Computed values

Formula  Space group  Method  Formation energy [eV per atom]  observed
Ca$_2$MgO$_3$  P$\bar{3}$m1  DFT (r2SCAN)  -3.06  -
B20 RuSi  -  hybrid DFT (HSE06)  -0.86  RuSi (phase not stated): formation enthalpy = -84.098 kJ/mol
Ge$_2$Te$_3$  P$\bar{3}$1m  DFT (r2SCAN)  -0.03  -
Mn5Os3  Cmmm  DFT (r2SCAN)  -0.08  -
Sr2CuSi  P21/m  DFT (r2SCAN)  -0.30  -
K$_2$Cu$_3$Ge$_5$O$_{14}$  P$\bar{1}$  r2SCAN+U  -1.69  -
Ba$_2$ZnSi$_2$O$_7$  P$\bar{4}$2$_1$m  DFT (r2SCAN)  -3.00  -
Li$_2$SrP$_2$  I4/mmm  HSEsol  -0.95  -
KLi2As  Pmmn  DFT (r2SCAN)  -0.72  -
Al$_5$As$_3$S$_3$  Pmm2  DFT (r2SCAN)  -0.88  -
Cu$_2$ZnSiTeSe$_3$  Cm  DFT (r2SCAN)  -0.41  -
Ra$_4$Ta$_4$O$_{11}$  P4/mmm  DFT (r2SCAN)  -2.84  -
Sr2GeO4  P-3m1  DFT (r2SCAN)  -2.62  -
Cu$_2$VO$_5$  P2$_1$/c  r2SCAN+U  -1.34  -
Tl$_4$Ni$_7$(PO$_4$)$_6$  Cm  r2SCAN+U+rVV10  -1.92  -
Sr$_2$H$_3$I  P$\bar{3}$m1  DFT (r2SCAN)  -1.01  -
SnTe$_5$  P2/m  r2SCAN+rVV10  -0.06  -
LiSiBO$_4$  I$\bar{4}$  r2SCAN0  -2.84  -
Ti$_3$NiC  Cmcm  DFT (r2SCAN)  -0.60  -
Fe$_{11}$Ti$_5$O$_{24}$  P1  r2SCAN+U  -2.24  -
KCu$_2$NbS$_4$  Ama2  r2SCANh  -1.03  -
tetragonal WO$_3$  P4/nmm  hybrid DFT (HSE06)  -2.12  WO3 (P21/c): formation enthalpy = -201.4 kcal/mol
Tc$_2$MnSi  Fm$\bar{3}$m  DFT (r2SCAN)  -0.42  -
Li$_2$Ga$_7$  Cm  DFT (r2SCAN)  -0.23  -